First-principles data

[r2SCAN] trigonal ordered Ga0.25Al0.75N (space group P3m1), at 10 gigapascals: volume = 10 Å³/atom